First-principles data

Task: estimate the DFT-LDA result for AgAuF4 [Pmmn] (2 + 2 superlattice).
Answer: theoretical electronic band gap 0.00 eV

Task: estimate the EAM (force field) result for NiCoPt2Pd2 [P4mm] (superlattice with 1/1 periodicity).
Answer: Debye characteristic temperature from elastic data 290.9 K

Task: estimate the PET-OMat-S (machine-learned potential) result for Al4PtRh2 [R-3m].
Answer: elastic tensor component C44 69.73 GPa, polycrystalline Poisson's ratio ν (Hill average) 0.299, longitudinal wave velocity of the polycrystalline aggregate 5.669 km/s, isotropic aggregate V_S 3.036 km/s and Debye characteristic temperature from elastic data 408.4 K

Q: What does DFT (r2SCAN) give for PbTi2 [Cmcm]?
A: The E_f is -0.11 eV atom⁻¹.